Cu (Fm-3m, cubic), W-Cl complex formed by replacing two Cu atoms with one W and one Cl, separated by 4.92 Å in a supercell with 108 lattice sites, nominal site-to-site distance 5.05 Å, 1 host atom adjacent to both by r2SCAN → change in the relaxation volume on pairing 0.2 Å³, largest displacement of a host atom 0.11 Å, Bader charge of W 0.57 e, shortest W-Cu distance 2.51 Å, displacement of W off the lattice site 0.02 Å, Bader charge of Cl -0.60 e
Al (Fm-3m), Ti-H pair (Ti on Al's site and interstitial H), 108-site supercell, 1.80 Å apart, sharing 3 host neighbours, H beside 3 Al by r2SCAN → change in the relaxation volume on pairing -0.5 Å³, largest displacement of a host atom 0.13 Å, Bader charge of Ti 0.97 e, shortest Ti-Al distance 2.81 Å, displacement of Ti off the lattice site 0.02 Å, Bader charge of H -1.12 e
Mo (Im-3m, cubic), C_i–C_i defect pair, 108-site supercell, C–C distance 2.45 Å, 3 shared host neighbors, each C coordinated by 6 Mo by r2SCAN → change in the relaxation volume on pairing -0.2 Å³, largest displacement of a host atom 0.52 Å, Bader charge of C -1.41 e, shortest C-Mo distance 1.93 Å
CuAl2 intermetallic (I4/mcm, tetragonal), O_i–O_i defect pair, θ phase, 96-site supercell, O–O distance 4.83 Å, no common host neighbours, each O coordinated by 4 Al by r2SCAN → change in the relaxation volume on pairing 1.0 Å³, largest displacement of a host atom 0.22 Å, shortest O-Al distance 1.91 Å
Rh (Fm-3m), N-O pair (interstitial N and interstitial O), 108-site supercell, 3.32 Å apart, sharing 1 host neighbour, N beside 6 Rh, O beside 4 Rh by r2SCAN → change in the relaxation volume on pairing 0.3 Å³, largest displacement of a host atom 0.28 Å, Bader charge of N -0.88 e, shortest N-Rh distance 1.94 Å, Bader charge of O -0.85 e, shortest O-Rh distance 1.91 Å
Ir (Fm-3m), Al-N pair (Al on Ir's site and interstitial N), 108-site supercell, 1.79 Å apart, sharing no host neighbours, N beside 3 Ir by r2SCAN → change in the relaxation volume on pairing -1.8 Å³, largest displacement of a host atom 0.19 Å, Bader charge of Al 2.29 e, shortest Al-Ir distance 2.50 Å, displacement of Al off the lattice site 0.33 Å, Bader charge of N -1.16 e